clean (110) facet of W, reaction Mo(NtBu)2(NMe2)2 → Mo(NtBu)(NMe2)2* + NtBu* (Mo(NtBu)2(NMe2)2 = bis(tert-butylimido)bis(dimethylamido)molybdenum) at a full inhibitor layer of pyridine (bound by pyridine → C5H4N* + ½ H2; 4.7 per nm²), lateral cell area 1.48 nm², under 10 Pa of gas by transition-state theory on r2SCAN+rVV10 (remark: not checked against measurements; a surface atom is drawn up, over an unknown barrier; from a constrained structure, not a true saddle; with estimated vibrations) → log10 of the prefactor of the reaction from the adsorbed state in s⁻¹ (250 °C) 9.2, log10 of the rate constant of the reaction from the adsorbed state in s⁻¹ (250 °C) -51.2
polar Pca2₁ phase of HfO$_{2}$ with 6.25 cat.% Al and compensating vacancies on 1.56% of O sites, σ = 0, Hf$_{30}$Al$_{2}$O$_{63}$ SQS (one configuration), monodomain, direction 1 = longest axis, direction 3 = +P defined from the fluorite structure by DFT (PBEsol) (remark: not checked against measurements) → piezoelectric constant e33 -1.45 C/m², piezoelectric constant e31 -1.97 C/m², piezoelectric constant e32 -1.62 C/m², piezoelectric constant e15 -0.42 C/m², piezoelectric constant e24 0.85 C/m²
bond-cleaving attack of F⁻ in water on the Zr–N bond of Zr(OH)$_{3}$-NHZr(OH)$_{3}$ (a model cluster for an oxidized Zr nitride surface), 3 added explicit waters, c(etchant) = 1 mol/L, via initial addition of the new group to the metal by ωB97M-V/C-PCM//B3LYP-D4 (remark: this method missed its lab check; includes the metal's uptake of water; the metal may hold too few waters; forms with a further bridge, which can be much lower, were left out) → Gibbs energy of the reactant complex relative to the separated reactants (25 °C) -176.5 kJ/mol, Gibbs energy of the first transition state relative to the separated reactants (Zr-F forms, 25 °C) -175.3 kJ/mol, Gibbs energy of the intermediate relative to the separated reactants (with the bond whole and a new group other than water on the metal, 25 °C) -245.4 kJ/mol, Gibbs energy of the second transition state relative to the separated reactants (Zr-N breaks, 25 °C) -178.6 kJ/mol, Gibbs energy of the product complex relative to the separated reactants (25 °C) -266.9 kJ/mol
a free-standing (001) film of 6 cation layers cut from monoclinic (P21/c) Hf0.5Zr0.5O2, Hf and Zr in alternate planes, with 2 × (O replaced by NH) on each face per 27 Å² cell by r2SCAN+rVV10 (remark: the same calculation in HSE06 missed its lab check; sensitive to the arrangement of H; the k-mesh can miss a band edge) → ionisation energy (from the bulk band edge, face with the higher vacuum level) 6.22 eV, ionisation energy (from the bulk band edge, face with the lower vacuum level) 5.81 eV
silicon carbodiimide nitride (Si$_{2}$CN$_{4}$) in Aea2, Sb$_{\mathrm{Si}}$ by DFT (r2SCAN) (remark: this charge state isn't settled) → Bader charge of the Sb atom (defect charge -3) 1.67 e
HfO$_{2}$(001) (monoclinic phase, bare surface), etch step CHF3(g) → CHF2 (on 1 Hf and 1 O) + F (on 2 Hf) (CHF3 breaking its C-F bond), 1.06 nm² surface cell by transition-state theory on r2SCAN+rVV10 (remark: not checked against measurements; the surface is metastable, as it has a lower form) → log10 of the rate of crossing the barrier in s⁻¹ (from the gas at 1 Torr, per free site, 25 °C) 3.2, log10 of the rate of crossing the barrier in s⁻¹ (from the gas at 1 Torr, per free site, 250 °C) 2.6, log10 of the rate of crossing the barrier in s⁻¹ (from the gas at 1 Torr, per free site, 600 °C) 2.6, log10 of the rate constant of crossing the barrier in s⁻¹ (from the adsorbed state, 25 °C) 3.5, log10 of the rate constant of crossing the barrier in s⁻¹ (from the adsorbed state, 250 °C) 7.4, log10 of the rate constant of crossing the barrier in s⁻¹ (from the adsorbed state, 600 °C) 9.6
gas-phase dissociation MoMeF5⁺ (rearranged) → MoMeF4 + F⁺ by ωB97M-V//ωB97X-D3(BJ) (remark: not checked against measurements) → dissociation energy at 0 K 12.18 eV
amorphous phase of In-Ga-Zn-O with 1:1:4 cation stoichiometry, O atom (neighbours Zn at 1.83 Å (which has 3 O), Zn at 1.92 Å (4 O), In at 2.12 Å (6 O), Zn at 2.50 Å (5 O); 3.26 Å from the defect) at an O vacancy holding one H (charge +1; as H on metal; the missing O was bonded to 1 In and 2 Zn; nearest metals Zn at 1.8 Å, In at 2.0 Å, Zn at 3.0 Å, Zn at 3.1 Å and Ga at 3.1 Å) by r2SCAN ΔSCF (remark: not checked against measurements; a learned potential made the glass; without the cell's charged background, about 0.2 eV higher per unit of positive charge) → core-level O 1s binding-energy shift (relative to its element's mean in the defect-free film) 0.13 eV